At the r2SCAN+rVV10 level, polar orthorhombic (Pca21) ZrO2 with Ge on 6.25% of the cation sites ((001) film at -1% biaxial strain, one quasi-random Zr30Ge2O64 cell) shows a mean Bader charge of Ge of 2.52 e, a mean Bader charge of Zr of 2.69 e and a mean Bader charge of O of -1.34 e.
According to r2SCAN+rVV10, the reaction SnH4(g) → SnH3* + H* (dissociative adsorption) at two neighbouring rebonded atoms at a step's foot (bare Si and bare Si) on stepped silicon (001)-(2×1) surface, rebonded SB edge structure, all other surface sites capped by H (A = 4.73 nm² per surface cell) has a length of the new Sn-Si bond in the product of 2.57 Å and a length of the new H-Si bond in the product of 1.49 Å.